Task: estimate the RPBE//rev-vdW-DF2 result for SiH<sub>3</sub>CH<sub>3</sub>* → CH<sub>3</sub>* + SiH<sub>3</sub>* on tetragonal MoSi<sub>2</sub>(112) (Si-terminated) with 4.0 N(CH<sub>3</sub>)<sub>2</sub>/nm² preadsorbed (slab cell with a surface area of 1.24 nm²) (remark: the barrier may be too low, as DFT didn't follow the whole path).
Answer: energy of the transition state relative to the gas-phase reactant 2.44 eV

Q: What does r²SCAN give for a Si dangling bond (backed by two O and one Si) with added O near the interface of SiO2 on Si(001) (model 2) (within non-crystalline SiO<sub>2</sub>, 0.9 Å from interface no. 1) (remark: one site in one model; the defect moves or rebonds away from this site; the site was built around H, so may be tight; a lower structure may be missing; the passivant also bonds to other atoms; not checked against measurements)?
A: The passivation reaction energy (negative if exothermic) exchanging atoms with O2 molecules (Fermi level at mid-gap of Si) is -2.95 eV and the passivation reaction energy (negative if exothermic) from H2O, releasing H2 (Fermi level at mid-gap of Si) is -0.47 eV.

Q: What does r2SCAN + one-dimensional multiphonon theory with HSE06 coupling give for the Sb<sub>Hf</sub> defect in hafnon (hafnium silicate) (total spin moment of 0 μB in the +1 charge state and 1 μB in the 0 charge state) (remark: one charge is never the lowest (negative U); from an extrapolated curve; other routes probably dominate; such values missed their lab check badly, and real capture can be far faster)?
A: The direct multiphonon capture cross-section at 300 K (electron capture at charge +1) is 9.8e-22 cm².

Q: What does harmonic transition-state theory on optB88-vdW//rev-vdW-DF2 give for the reaction OH* → H* + O* on Ru(10-15) precovered with 8.9 O per nm² (1.35 nm² cell) (remark: the same calculation in rev-vdW-DF2 missed its lab check on clean surfaces' barriers; the layer rearranges into a higher form than its reference, and a lower one may exist; the barrier may be too high, as the path starts above the reactants' lowest state; the search may have missed a lower arrangement of the layer)?
A: The log10 of the backward rate constant in s⁻¹ (300 °C, per site at unit coverages) is 7.9.

Task: estimate the G0W0@ωB97X-D3(BJ)//ωB97X-D3(BJ) result for gaseous InCl2(Me-amd) (name: dichloro(N,N'-dimethylacetamidinato)indium).
Answer: binding energy of occupied level 1 (counted from the highest, with levels of like energy grouped) 8.8 eV

Q: What does G0W0@ωB97X-D3(BJ)//ωB97X-D3(BJ) give for gaseous TaFCl4 (name: tetrachlorofluorotantalum) (remark: not checked against measurements)?
A: The binding energy of occupied level 13 (counted from the highest, with levels of like energy grouped) is 36.2 eV.

Task: estimate the PBEsol result for the band of the antisymmetric N-H stretch of NH2 bonded to Hf (the lower in wavenumber of 2 such; one mode per cell) at the reacting site after the step N-HfCl2(NH2)* + NH3 → N-HfCl(NH2)2* + HCl (earlier: HfCl4 binds at N-H and loses Cl as HCl, then NH3 replaces the grafted group's Cl with NH2, releasing HCl) on (0001) surface of β-Si<sub>3</sub>N<sub>4</sub> bearing 6.0 NH<sub>2</sub> and 6.0 NH per square nanometer (1.5 nm² per periodic cell) (remark: the product may have lower forms).
Answer: mean length of the stretching bonds 1.029 Å

Q: What does r2SCAN ΔSCF on HSE06+D3(BJ) geometries give for an O atom (bonded to 3 Hf at 2.09 to 2.18 Å; 1.1 Å from the defect's centre; 1.9 Å into the amorphous HfO2 from the interface) at an O vacancy (charge +2; 1.1 Å into the amorphous HfO2 from the interface) in a stack of amorphous HfO2 on monolayer WS2 (remark: atoms' shifts narrowly missed their lab check; one small model of the interface; atoms move off their sites; the defect has rebonded away from its first site)?
A: The core-level O 1s binding-energy shift (relative to the mean line inside the amorphous HfO2 without the defect) is 0.44 eV.

Task: estimate the r2SCAN on r2SCAN+rVV10 geometries result for a Hf atom (bonded to 4 Cl, and to O and N of the surface) of intact adsorbed HfCl4 on aminated monoclinic HfO2(001), with 3.8 bridging NH2 and 3.8 bridging OH per nm² (coverage 0.95 per nm²) (remark: the surface is metastable, as it has a lower form).
Answer: Bader charge of Hf (ground state) 2.44 e, Bader charge of Hf (with the core hole, counting its charge) 2.45 e and adsorbate's gain of Bader electrons with the core hole (which overstates the charge transfer) 0.32

Task: estimate the rev-vdW-DF2 result for the band of the symmetric Rh-C stretch of CH3 bonded to two Rh (one mode per cell) at the reacting site before the step Me* + H* → CH4 (earlier: CH4 dissociates at a bond to H) on bare rhodium (111) substrate (1.0 nm² per periodic cell) (remark: such values missed their lab check in r2SCAN+rVV10).
Answer: harmonic wavenumber 414 cm-1

Task: estimate the r²SCAN result for an O atom (bonded to 2 Ga and 1 Zn; to 2 Ga and 2 Zn without the defect; 3.07 Å from the defect) at an O vacancy (charge 0; the missing O was bonded to 4 Zn; nearest metals Zn at 1.4 Å, Zn at 1.4 Å, Zn at 1.7 Å, Zn at 3.1 Å and Zn at 3.4 Å) in amorphous gallium-zinc oxide (1:2 Ga:Zn) (remark: such values missed their lab check; a learned potential made the glass).
Answer: quadrupole coupling C_Q of ¹⁷O 3.81 MHz and field-gradient asymmetry η 0.52

Q: What does HSE06 + one-dimensional multiphonon theory give for F on O's site next to Hf on Si's site in alpha-quartz SiO2 (P3221) (net spin 1 μB at charge 0 and 0 μB at charge -1, in a metastable form at charge -1) (remark: it has rearranged away from the named sites; one charge is never the lowest (negative U); one vibration describes it poorly; such values missed their lab check badly, and real capture can be far faster)?
A: The direct multiphonon capture cross-section at 300 K (electron capture at charge 0) is 6.1e-16 cm², the direct multiphonon capture cross-section at 150 K (electron capture at charge 0) is 3.1e-16 cm², the direct multiphonon capture cross-section at 450 K (electron capture at charge 0) is 1.1e-15 cm², the direct multiphonon capture coefficient at 300 K (electron capture at charge 0) is 1e-08 cm³/s and the activation energy of the capture cross-section near 300 K (electron capture at charge 0) is 0.04 eV.

Q: What does HSE06 give for H<sub>i</sub>-H<sub>i</sub> in rutile (titanium dioxide) (charge 0, spin 1, about C1 symmetry, nucleus: O with 3 Ti at 1.87 to 2.03 Å, 7.12 Å from the atom with the most spin)?
A: The isotropic ¹⁷O hyperfine coupling a is 3.04 MHz, the axial ¹⁷O hyperfine coupling b (A∥ = a + 2b) is -1.39 MHz, the net spin on the atom (in its Voronoi cell) is 0.015 electrons, the net s spin on the atom (in its PAW sphere) is -0.001 electrons and the net p spin on the atom (in its PAW sphere) is -0.008 electrons.

Task: estimate the RPBE//r2SCAN+rVV10 result for the reaction O-H* + SiH2Cl2 → O-SiH2Cl* + HCl (first ligand exchange) on hydroxylated α-Al<sub>2</sub>O<sub>3</sub>(0001) surface with 5.1 nm⁻² terminal and 5.1 nm⁻² bridging OH (A<sub>cell</sub> = 1.37 nm²) (remark: not checked against measurements).
Answer: adsorption energy before reaction (negative if bound) 0.63 eV, reaction energy (from the separated reactants to the separated products) -0.07 eV, reaction energy (from the separated reactants to the adsorbed products, before desorption) 0.49 eV and desorption energy of the gaseous product -0.56 eV

Task: estimate the LAK on r2SCAN geometries result for an O atom (bonded to 4 Zn; 2.59 Å from the defect) at an O vacancy holding two H (charge 0; as two H on metals; the missing O was bonded to 2 In and 2 Zn; nearest metals Zn at 2.1 Å, Zn at 2.1 Å, In at 2.2 Å, In at 2.8 Å and Zn at 3.2 Å) in amorphous indium-zinc oxide (1:5 In:Zn) (remark: such values missed their lab check; a learned potential made the glass).
Answer: quadrupole coupling C_Q of ¹⁷O -1.89 MHz

Task: estimate the harmonic transition-state theory on RPBE//rev-vdW-DF2 result for MoO(acac)(ad) → Mo(acac)(ad) + O(ad) on molybdenum (321) (acac: acetylacetonate).
Answer: log10 of the forward rate constant in s⁻¹ (200 °C) 3.9, log10 of the forward rate constant in s⁻¹ (300 °C) 5.5, log10 of the forward rate constant in s⁻¹ (400 °C) 6.6 and log10 of the backward rate constant in s⁻¹ (300 °C, per site at unit coverages) 8.7